Simulation summary

1. rhombohedral Bi₂SrSe₄ (R3̄m): r2SCAN+rVV10 energy of formation -0.96 eV/atom
2. (210) cubic RuTcV₂ surface (Fm3̄m): DFT (r2SCAN) work function 4.03 eV
3. CuAlGeSe4 (I-4): hybrid DFT (HSE06) volume 23.6 Å³/atom
4. (111̄) monoclinic Fe₇Ca₂O₁₁ surface (C2/m): r2SCAN+U+rVV10 surface energy 1.34 J/m2